With DFT-r2SCAN, we obtain for the antipolar Pbca phase of HfO2 with 12.5% of the cations replaced by Gd, another 6.25% by Ge and 3.12% of the O atoms removed for charge compensation (stress-free, Hf26Gd4Ge2O62 SQS supercell, one configuration) (remark: not checked against measurements; a more distorted form of the stress-free antipolar phase is lower) a smallest pseudocubic lattice constant of 5.051 Å, an intermediate pseudocubic lattice parameter of 5.120 Å and a longest pseudocubic lattice constant of 5.245 Å.